bare Ru(0001), reaction RuCpEt(CO)2 → C9H9O2Ru* + H* (by C-H scission; RuCpEt(CO)2 = dicarbonyl(cyclopentadienyl)(ethyl)ruthenium) at a full inhibitor layer of (dimethylamino)trimethylsilane (bound by SiMe3(NMe2) → SiC5H14N* + ½ H2; 1.9 per nm²), 1.57 nm² cell by r²SCAN+rVV10 (remark: not checked against measurements; the inhibitors move aside, over an unknown barrier) => reaction energy (from the separated reactants to the adsorbed products) -0.66 eV
the reaction CH2OH* → CHOH* + H* on Mo(110) by optB88-vdW//rev-vdW-DF2 (remark: not checked against measurements) => reaction energy (each species adsorbed separately) -0.16 eV
amorphous SiO2 with 4.1 OH per 100 Å² of surface, reaction [C2F3O2]* + Ru(tmm)(CO)3 → [C2F3O2]Ru(tmm)(CO)2* + CO (Ru(tmm)(CO)3 = tricarbonyl(trimethylenemethane)ruthenium) at a full inhibitor layer of CF3COOH (bound by CF3COOH + OH* → C2O2F3* + H2O; 3.4 per nm²), less one molecule per cell,, simulation cell cross-section 1.45 nm² by ωB97M-V//r²SCAN+rVV10 (remark: not checked against measurements; one patch of a glass that a learned potential made; the slab has a lower form) => reaction energy (from the separated reactants to the adsorbed products) 0.80 eV, reaction energy (from the separated reactants to the separated products) 0.98 eV
Cu (111), bare, reaction [C5HF6O2]* + Ru(tmm)(CO)3 → [C5HF6O2]Ru(tmm)(CO)2* + CO (Ru(tmm)(CO)3 = tricarbonyl(trimethylenemethane)ruthenium) at a full inhibitor layer of hexafluoroacetylacetone (enol) (bound by Hhfac → C5HO2F6* + ½ H2; 2.7 per nm²), simulation cell cross-section 1.48 nm² by optB88-vdW//r²SCAN+rVV10 (remark: not checked against measurements) => reaction energy (from the separated reactants to the adsorbed products) 1.32 eV